Calculated properties

Formula, Space group, Case, Functional, Result
HfRuAl2, "I-4m2, No. 119", -, PBEsol+DMFT, maximum PM-phase persistent d-shell moment 0.000 μB; instantaneous d-shell moment (maximum over sites) 1.466 μB
zirconium(IV) selenide (ZrSe2), "P63mc, No. 186", on the lattice of TiSe2, rVV10, min. optical phonon freq. at Γ (imag. as negative) 28.43 cm⁻¹